DFT results

1. nickel monoaluminide in Pmmn, (0 0 1)-oriented surface, 5.1 Å thick film: PW91 (remark: doubtful: it includes the strain energy of another functional's geometry) surface energy per unit area 1.11 J/m²